adsorbate-free W(110) against non-crystalline Si3N4 with 4.3 NH2 and 4.3 NH per square nanometre, initial uptake of MoCl5 after the inhibitor acetic acid (100 Pa; a full layer wherever it stays), precursor supplied at 10 Pa by transition-state theory on optB88-vdW//r²SCAN+rVV10 (no better than guessing on published processes) (remark: r2SCAN+rVV10 missed its lab check on sticking probabilities; first steps on ideal surfaces, not a film's selectivity; one patch of a glass that a learned potential made; the slab has a lower form; this approach missed its lab check on selectivity; uptake on Si3N4 is rough; uptake on W(110) may be too low) → log10 of the uptake selectivity for W(110) over Si3N4 (ratio of rates) at 400 °C -12.8